crystal  space group  theory  remark  enthalpy of mixing ΔH_mix from the P2/m end members MnRuP4 and MnRuBi4 [meV atom⁻¹]
Bi3RuMnP  Pm  vdW-DF-cx  not the ground state; doubtful: it includes the strain energy of another functional's geometry  114.3